monoclinic In14Mg4Sb17 [Cm, no. 8], temperature: melting, phases: both / ab initio molecular dynamics (r2SCAN+rVV10, at a learned potential's melting point) (remark: with its light atoms made heavier) / average atomic diffusion coefficient in the melt at the calculated melting point (AIMD) 2.2 10⁻⁵ cm²/s
LaAu3Al4 [P4/mmm], temperature: melting, phases: both / ab initio molecular dynamics (r2SCAN, at a learned potential's melting point) (remark: with its light atoms made heavier) / average atomic diffusion coefficient in the melt at the calculated melting point (AIMD) 1.1 10⁻⁵ cm²/s